DFT results

Task: estimate the BEEF-vdW result for Au$_{4}$O$_{3}$ (I4$_{1}$/amd).
Answer: volume 17.5 Å³/atom